Calculated properties

Task: estimate the r2SCAN on r2SCAN+rVV10 geometries result for a surface Ti atom (bonded to 8 Si, and to F of the adsorbate; level with the adsorbate-free surface's top heavy atom) beside intact adsorbed HF on pristine (001) facet of C54-type TiSi2 (surface coverage 0.64 nm⁻²) (remark: the thin slab distorts; the surface is metastable, as it has a lower form).
Answer: ground-state Bader charge of Ti 1.31 e and Bader charge on core-ionised Ti, counting the hole's positive charge 0.91 e

Q: What does r2SCAN on r2SCAN+rVV10 geometries give for a surface Ti atom (bonded to 5 N, and to Si of the adsorbate; 0.1 Å below the adsorbate-free surface's top heavy atom) beside reacted SiCl4 (split into Cl3Si (on Ti) and Cl (on Ti)) on bare TiN(100) (coverage 0.86 per nm²) (remark: other products may be lower)?
A: The ground-state Bader charge of Ti is 1.80 e and the Bader charge on core-ionised Ti, counting the hole's positive charge is 1.42 e.

Q: What does r2SCAN meta-GGA give for a Ti atom (bonded to 5 N at 2.06 to 2.13 Å; 2.2 Å from the defect's centre; 2.1 Å into the electrode from the electrode's outer plane) at an N vacancy (4.2 Å into the electrode from the electrode's outer plane) in a stack of monoclinic HfO2(010) between TiN(001) electrodes with 3.7 more O per nm² (remark: one small model of the interface)?
A: The ground-state Bader charge of Ti is 1.60 e.

Q: What does r2SCAN+rVV10 give for one titanium atom on free-standing graphene with a single carbon vacancy whose 3 rim atoms are replaced by nitrogen (at its adsorption site)?
A: The net atomic charge of Ti from Bader analysis is 1.42 e and the nearest-neighbor Ti–N distance is 1.93 Å.

Q: What does r2SCAN meta-GGA give for Ti solute atom at an Cu lattice site, coherent TB on (111), in cubic copper (#225)?
A: The Bader charge on Ti at the site closest to the fault plane is 1.39 e, the nearest-neighbor distance of Ti on the site nearest the fault plane is 2.565 Å, the Bader charge on Ti in the bulk-like region far from the fault is 1.38 e, the Ti nearest-neighbour distance far from the fault plane is 2.565 Å and the relaxation volume far from the fault is 5.2 Å³.

Q: What does r2SCAN+rVV10 give for one Ti atom on free-standing monolayer 1H-WSe2 with one W vacancy (where it lands from above)?
A: The net atomic charge of Ti from Bader analysis is 1.57 e, the Hirshfeld spin moment of Ti is 0.32 μB, the net spin magnetization is 2 μB, the nearest-neighbor Ti–Se distance is 2.53 Å and the nearest-neighbor Ti–W distance is 3.28 Å.

Task: estimate the r2SCAN on r2SCAN+rVV10 geometries result for a surface Ti atom (bonded to 4 O, and to N of the adsorbate; 1.5 Å below the adsorbate-free surface's top heavy atom) beside the adsorbed product of the step OH* + aniline → NHPh* + H2O on hydroxylated anatase TiO2(001), with 4.7 terminal OH per nm² (coverage 0.78 per nm²) (remark: the real surface's full reconstruction is left out; the product may have lower forms).
Answer: ground-state Bader charge of Ti 2.22 e and Bader charge on core-ionised Ti, counting the hole's positive charge 1.97 e